First-principles data

[r2SCAN+rVV10] LaSnS (001) (#129): surface formation energy = 0.76 J m-2
[r2SCAN] Y2AgBiAl2Ti2O12 (P1), (001) surface: surface formation energy = 1.24 J m-2
[r2SCAN] tetragonal rutile tin(IV) oxide (310): surface formation energy = 1.64 J m-2
[r2SCAN] Sc₂Tc₃Ru (101̄1) (#194): surface formation energy = 2.44 J m-2
[r2SCAN] MgGaAlSiN₄ (101) (#82): surface formation energy = 2.82 J m-2
[r2SCAN] Zr₉S (110) (#70): surface formation energy = 1.55 J m-2
[r2SCAN] Mg₂NiGa (111) (#216), non-spin-polarized: surface formation energy = 0.87 J m-2
[r2SCAN] Hf₃CoRh₂Bi₃ (132) (#44), non-spin-polarized (remark: may be polar): surface formation energy = 1.51 J m-2